PBE0-D3(BJ)//ωB97X-D3(BJ) gives the gas-phase dissociative ionization e⁻ + TeHMe → TeH + CH3⁺ + 2 e⁻ (remark: not checked against measurements) a thermochemical onset at 0 K of 12.19 eV. optB88-vdW//rev-vdW-DF2 gives Al(CH3)3F/IrAl(110) with mixed Al/Ir termination (remark: the same calculation in rev-vdW-DF2 missed its lab check) a formation energy relative to Al(s), CH4(g), HF(g) and H2(g) of -1.37 eV. a collision-limit estimate on PBE0-D3(BJ) predicts that the gas-phase reaction Ga(NEtMe) → Ga + NEtMe (remark: not checked against measurements) has a log10 of the upper limit to the high-pressure-limit rate constant (s⁻¹) at 200 °C of -15.5, a log10 of the upper limit to the high-pressure-limit rate constant (s⁻¹) at 300 °C of -9.9 and a log10 of the upper limit to the high-pressure-limit rate constant (s⁻¹) at 400 °C of -5.9. harmonic transition-state theory on optB88-vdW//rev-vdW-DF2 gives the reaction Rh(acac)3* + H* → Rh(acac)2* + Hacac* on Rh(111) precovered with 5.1 H per nm² (1.57 nm² cell, Hacac: acetylacetone (enol), acac: acetylacetonate) (remark: the same calculation in rev-vdW-DF2 missed its lab check on clean surfaces' barriers; the barrier may be too low, as DFT didn't follow the whole path; DFT didn't follow the whole path; may be too fast, as any rise to the separated fragments isn't counted) a 200 °C forward rate constant per site at unit coverages, log10(k/s⁻¹) of -2.4, a 300 °C forward rate constant per site at unit coverages, log10(k/s⁻¹) of 0.4 and a 400 °C forward rate constant per site at unit coverages, log10(k/s⁻¹) of 2.4. a collision-limit estimate on CCSD(T)//PBE0-D3(BJ) with Lindemann falloff predicts that the gas-phase reaction CH3CHCH2 → CH2CH + CH3 (remark: not checked against measurements) has a log k upper limit (base 10, k in s⁻¹) at 300 °C and 100 Pa N2 of -19.6. DFT-r2SCAN predicts that an interstitial O2 molecule in a-InZnO with In:Zn = 1:3 (void-edge site that at charge 0 holds end-on triplet O2, distal O not bonded to a metal, proximal O 2.47 Å from Zn, EF at the conduction band bottom, measured against gas-phase O2) (remark: a learned potential made the glass; not checked against measurements, and a related check on crystals missed; without dispersion; one site in one model; includes a lasting rearrangement of the glass) has a defect formation energy, q = -2 of 0.60 eV. RPBE//r2SCAN+rVV10 gives the etch step *IrBr2 + *Br → IrBr3(g) (the Ir is an adatom, and takes Br from the terrace) on Ir(111) with 3.9 Br per nm² on its terrace (1.02 nm² cell) (remark: not checked against measurements; a structure isn't fully relaxed; its electronic state is in doubt; the open-shell product is less sure) a desorption energy of the gas-phase product from its most stable adsorbed configuration found of 2.36 eV. rev-vdW-DF2 gives the reaction cyclo[C(CH2CH3)CH2CHCHCHCH]* → PhEt* + H* on Mo(110) (PhEt: ethylbenzene) (remark: this method missed its lab check) a forward barrier Ea,fwd, referenced to the adsorbed reactant of 0.07 eV. HSE06 on r2SCAN+rVV10 geometries predicts that a (0001)-cut slab of B4 (wurtzite, P63mc) AlN with 4 cationic layers and vacuum on both sides (2×2 slab model with a 33 Å² cross section, F⁻/H⁺ added to the positive/negative side, 3 per side) (remark: not checked against measurements; sensitive to the arrangement of H; the k-mesh can miss a band edge) has an ionization potential of the positively poled surface of 9.87 eV, an ionisation energy at the polarisation's negative face of 4.85 eV, an electron affinity of the positive polar surface of 5.82 eV, an Eea (negatively polarised face) of 0.79 eV and a calculated band-gap energy (counting any surface states) of 4.05 eV. transition-state theory on rev-vdW-DF2//r2SCAN+rVV10 predicts that the reaction [C6H15O3Si]* + Hf(NMe2)4 → NMe2* + [C6H15O3Si]Hf(NMe2)3* (Hf(NMe2)4 = tetrakis(dimethylamido)hafnium) at a full inhibitor layer of trimethoxy(propyl)silane (bound by Si(nPr)(OMe)3 → SiC6H15O3* + ½ H2; 1.9 per nm²) on bare Ru(0001) (1.57 nm² cell, gas at 10 Pa) (remark: not checked against measurements; an unconfirmed saddle; with estimated vibrations) has a log10 of the first-order rate constant for reaction of the adsorbed species, in s⁻¹, at 250 °C of -9.9. r2SCAN-D4//ωB97X-D3(BJ) predicts that the gas-phase dissociative ionization e⁻ + RuF(CO)4 → RuF(CO)3⁺ + CO + 2 e⁻ (remark: not checked against measurements) has a thermochemical onset at 0 K of 9.27 eV. r2SCAN molecular dynamics gives one impact of a neutral 50 eV Ar atom on fluorinated monoclinic HfO2(-111) surface with 18.3 F atoms per nm² (incident along the normal, aimed at a point 0.1 Å from the middle of the widest gap between the top atoms, on a line that passes 1.73 Å from F 1.0 Å above the top and 1.85 Å from F 0.3 Å above the top, slab at 0 K) (remark: one trajectory, not a mean) a maximum depth d_max of Ar below the topmost host atom (negative above it) of -0.78 Å, a closest-approach distance r_min of the projectile to any fluorine atom of 1.67 Å, a closest-approach distance r_min of the projectile to any hafnium atom of 1.43 Å, a closest-approach distance r_min of the projectile to any oxygen atom of 1.94 Å, a maximum recoil energy of any O target atom of 1.20 eV and a maximum recoil energy of any Hf target atom of 16.96 eV.